[HISS+SOC] BaCaAs2 in P-6m2, (11-20) surface, 7.1 Å film (remark: doubtful: it includes the strain energy of another functional's geometry): E_surf = 0.8 J/m2
[PET-OMAD-S (machine-learned potential)] (10-10)-oriented hexagonal GaNiV surface in P63/mmc, hexagonal, 10.7 Å film: E_surf = 2.2 J/m2
[vdW-DF-cx] (0 1 0)-oriented orthorhombic Pd4Pt5 surface in Immm, orthorhombic, 16.5 Å film (remark: doubtful: it includes the strain energy of another functional's geometry): E_surf = 2.6 J/m2
[BEEF-vdW] (0 0 1)-oriented orthorhombic In2IrBa surface in Cmcm, orthorhombic, 12.1 Å film (remark: doubtful: it includes the strain energy of another functional's geometry): E_surf = 0.7 J/m2
[DFT-PBEsol] (1 0 0)-oriented tetragonal Pt7Ti surface in I4/mmm, tetragonal, 9.7 Å film: E_surf = 2.4 J/m2
[DFT-PBEsol] (1 0 1)-oriented tetragonal Co4LaCaAs4 surface in P4/mmm, tetragonal, 3.7 Å film: E_surf = 1.2 J/m2
[DFT-HSE06] (1 0 0)-oriented tetragonal Ni4Pd4Rh surface in I4/mmm, tetragonal, 7.9 Å film (remark: doubtful: it includes the strain energy of another functional's geometry): E_surf = 1.4 J/m2
[DFT-HSE06] (1 0 1)-oriented tetragonal Al3ZnCo2 surface in P4/mmm, tetragonal, 5.5 Å film (remark: doubtful: it includes the strain energy of another functional's geometry): E_surf = 1.8 J/m2
[DFT (LDA)] (0 1 0)-oriented monoclinic CuAu4Pd3 surface in C2/m, monoclinic, 4.0 Å film (remark: doubtful: it includes the strain energy of another functional's geometry): E_surf = 2.0 J/m2
[DFT (LDA)] (1 1 0)-oriented cubic ordered NbW0.5Mo0.5 surface in F-43m, cubic, 9.0 Å film (remark: doubtful: it includes the strain energy of another functional's geometry): E_surf = 2.9 J/m2
[LDA (VWN)] (0 0 1)-oriented orthorhombic Sn2Au2CuAg surface in Immm, orthorhombic, 6.8 Å film (remark: doubtful: it includes the strain energy of another functional's geometry): E_surf = 0.8 J/m2
[vdW-DF2] (0 1 0)-oriented monoclinic VCuO3 surface in Cm, monoclinic, 9.4 Å film (remark: doubtful: it includes the strain energy of another functional's geometry): E_surf = 0.8 J/m2